Calculations on the (22-47) twin boundary in WC-type TaN with DFT (r2SCAN) (remark: a lower structure may exist) yield a d_min(N-N) of 2.60 Å, a shortest N···Ta contact of 1.95 Å and a d_min(Ta-Ta) of 2.72 Å.